NbRu2Sb2V in Pm by r2SCAN -> formation energy per atom -0.41 eV/atom